Calculated properties

compound & space group & case & method & remark & electron effective mass m* [m_e] \\
\hline
rhombohedral ScAlO3 & R32 & -1.2% uniaxial strain along [0001] & optB88-vdW & doubtful & 1.90 \\
tetragonal LiLaSn2O6 & I-42m & - & GGA-PBE & - & 0.30 \\
trigonal Sn2S3Se & P3m1 & - & PBE+D3(BJ) & - & 0.34 \\
Sn3S4Se2 & - & sheet, +0.5% biaxial strain in its plane & GLLB-SC & doubtful & 0.37 \\